DFT results

Compound & Theory & Remark & Energy change of the surface reaction, each species adsorbed on its own [eV] \\
\hline
the reaction AlHI2* → AlHI* + I* on Mo(110) & optB88-vdW//rev-vdW-DF2 & this method puts whole depositions too far uphill; a bond is so stretched that an adsorbate may be little more than its pieces; an adsorbate has partly split & -0.18 \\